Computed values

r2SCAN+rVV10 predicts that TiS$_3$(001) (P2$_1$/m) on a CdP$_2$(010) (Pna2$_1$) substrate, coincidence cell 2 has a W$_{sep}$ of 0.326 J/m^2, a closest atomic contact across the interface of 2.72 Å and an interface dipole of 0.721 eV.